| Formula | System | Functional | Remark | Minimum segregation energy over all sites, relative to a substitutional site in bulk Al3Sc (negative if bound) [eV] |
|---|---|---|---|---|
| Cu_Sc substitution at the CSL Σ3 (112)[1-10] symmetric tilt boundary in Al3Sc with the L1_2 structure | one solute atom per 1.64 nm² | RPBE | not checked against measurements; the solute relaxes over 1 Å off that site | -1.25 |